Calculated properties

Task: estimate the r²SCAN result for CsO8P3 (space group P1).
Answer: ΔE_f -2.25 eV per atom

Task: estimate the r2SCAN+rVV10 result for AgCl4Cs2 (space group P4/mmm).
Answer: volume per atom 37.1 Å^3/atom